Computed values

[RPBE] the Al adatom on Al-terminated D023 Al3Zr(101), ideal cut, lowest-energy termination (remark: not checked against measurements): effective formation energy (against the bulk, stoichiometric crystal at 300 °C) = 0.61 eV